{"formula": "gaseous SiH2Cl", "case": "name: chlorosilyl radical", "xc": "r2SCAN-D4//ωB97X-D3(BJ)", "adiabatic IP [eV]": 8.04}
{"formula": "amorphous Si3N4 surface with 4.3 NH2 nm⁻² and 4.3 NH nm⁻²", "case": "tricarbonyl(trimethylenemethane)ruthenium adsorbed on a full inhibitor layer of benzotriazole (bound by benzotriazole + NH2* → C6H4N3* + NH3; 3.4 per nm²), 1.16 nm² supercell", "xc": "ωB97M-V//r2SCAN+rVV10", "remark": "not checked against measurements; one patch of a glass that a learned potential made; the slab has a lower form", "molecular adsorption energy (negative if bound) [eV]": -0.68}
{"formula": "gas-phase ion-pair formation e⁻ + Te(vinyl)2 → Te(vinyl)⁻ + C2H3⁺ + e⁻", "xc": "CCSD(T)//ωB97X-D3(BJ)", "remark": "not checked against measurements", "thermochemical threshold Eth(0 K) [eV]": 9.27}
{"formula": "Ta(NMe2)5 adsorbed on Si(100)-(2×1), with one NH2 and one H on each dimer, and every NH2 on the same side of the row", "case": "coverage 0.85 per nm², intact", "xc": "r2SCAN+rVV10", "remark": "not checked against measurements", "ΔE_ads (negative means binding) [eV]": -0.70}
{"formula": "Al-doped HfO2/SiO2 on Si(001)", "case": "O atom (bonded to 2 Si at 1.62 to 1.63 Å with an angle of 143°; 3.3 Å from the defect's centre; 1.0 Å into the amorphous SiO2 from the Si/SiO2 interface at the channel's lower face) at a Si dangling bond (backed by three Si) (charge +1; 1.0 Å into the Si from the Si/SiO2 interface at the channel's lower face) in a stack", "xc": "HSE06 ΔSCF", "remark": "atoms' shifts narrowly missed their lab check; one small model of the interface", "O 1s XPS peak shift on the binding-energy scale, measured from the mean position inside the defect-free amorphous SiO2 covering the top of the channel [eV]": -0.38}
{"formula": "baddeleyite (zirconium dioxide)", "case": "zirconium self-interstitial (Zr_i), charge +3, spin 1/2, about C1 symmetry, nucleus: Zr with 7 O at 2.03 to 2.38 Å and 1 Zr at 2.57 Å, part of the defect and with the most spin", "xc": "r2SCAN on HSE06 geometries", "net spin within the atom's Voronoi cell [electrons]": 0.358}
{"formula": "amorphous TiO2 with 4.1×10¹⁴ OH/cm²", "case": "reaction O-H* + MoCl5 → O-MoCl4* + HCl at a full inhibitor layer of acetic acid (bound by AcOH + OH* → C2H3O2* + H2O; 4.1 per nm²), less one molecule per cell,, 1.46 nm² supercell", "xc": "r2SCAN+rVV10", "remark": "not checked against measurements; from a constrained structure, not a true saddle; one patch of a glass that a learned potential made", "transition-state level, with the zero of energy at the separated reactants [eV]": -1.03, "activation barrier from the adsorbed state [eV]": 0.19, "change in transition-state energy due to the inhibitor (inhibited − uninhibited, most favorable site on each) [eV]": -0.05}
{"formula": "aqueous Si-O hydrolysis of low-k OSG (cluster model Si(CH3)(OH)2-OSi(OH)3)", "case": "associative mechanism, in pure water, 3 extra water molecules treated explicitly", "xc": "ωB97M-V/SMD//B3LYP-D4", "remark": "this method missed its lab check; the change with temperature is unreliable", "overall free-energy barrier ΔG‡ (80 °C, largest climb from the reactants or any earlier minimum) [kJ/mol]": 112.9, "log10 of the pseudo-first-order Eyring rate constant per bond in s⁻¹ at 80 °C in pure water": -3.8, "overall free-energy barrier ΔG‡ (160 °C, largest climb from the reactants or any earlier minimum) [kJ/mol]": 129.7, "log10 of the pseudo-first-order Eyring rate constant per bond in s⁻¹ at 160 °C in pure water": -2.7}
{"formula": "gas-phase dissociation P(iPr)Cl2⁻ → P(iPr)Cl + Cl⁻", "xc": "ωB97M-V//ωB97X-D3(BJ)", "remark": "not checked against measurements", "dissociation energy at 0 K [eV]": 0.85}
{"formula": "α-cristobalite SiO2(101) surface with 4.9 single silanol groups per nm²", "case": "gain peak (mostly the bend of OH bonded to Si) in the infrared difference spectrum (after less before, reacting groups only, field normal to the surface, 20 cm-1 line width) of the step O-H* + HfCp(NMe2)3 → O-Hf(C5H5)(NMe2)2* + HNMe2, cell area 1.6 nm²", "xc": "r2SCAN+rVV10", "remark": "not checked against measurements; the product may have lower forms", "IR intensity gain per cell, expressed as a single line of equal peak height [km/mol]": 62}
{"formula": "H at an interstitial site in amorphous InGaZnO4 formed by cooling at 3 K/ps", "xc": "HSE06 (relaxed in HSE06) + transition-state theory with r2SCAN prefactors", "remark": "a learned potential made the glass; the activation energy is too high, to judge by measurements", "σ(Ea) of the defect diffusivity across samples, q = +1, T = 100–400 °C [eV]": 0.19}
{"formula": "Ti-doped m-HfO2 (P21/c), 6.25 cat% Ti", "case": "film constrained in plane to the (111) net of the polar phase, biaxially strained by -3%, own lowest-energy orientation, alloy modeled by one Hf30Ti2O64 SQS", "xc": "r2SCAN+rVV10", "remark": "the monoclinic phase is strongly distorted", "crystal density [g/cc]": 10.018, "effective polar-mode frequency [cm^-1]": 312}